Calculations on BaRhSi (space group P2_13) (ε_biax = -2% in the (110) plane) with LDA yield a density of states N(E) averaged over approximately EF ± 0.4 eV of 0.694 states/eV per atom.
With r2SCAN+SOC, we obtain for MoRh (space group Pmma) a density of states N(E) averaged over approximately EF ± 0.4 eV of 0.654 states/eV per atom.